Calculated properties

## VCuAl, (001) film, about 8 Å thick
optB86b-vdW results
density of states within about 0.2 eV of the Fermi energy: 0.601 states/eV per atom

## Zr2VAl3 in R-3m, Ge substituting for Al, 1 in 12
SCAN+rVV10 results
density of states within about 0.4 eV of the Fermi energy: 0.816 states/eV per atom

## Fe₂Co₂Al(0001) surface in R3̄m, 8.3-Å-thick slab
r2SCAN results
net magnetization: 1.66 μB per atom

## HfSSe in C2/c
HSE12s results
calculated bandgap: 1.48 eV

## Y₂NiP in Amm2
PBEsol results
volume per atom: 19.6 A^3/atom

## CuMoO4-III in P-1, (001) surface, 5.8 Å film
r2SCAN results
remark: not the ground state
surface energy γ: 0.37 J/m²

## Hf2Sn3S9Se in Cm, sheet, 1 layer
rev-vdW-DF2 results
ionization potential (IP): 6.43 eV

## Cu₂SiSeTe₂(110) surface in Cmc2₁, 12.1-Å-thick slab
LAK results
ionization potential (IP): 4.90 eV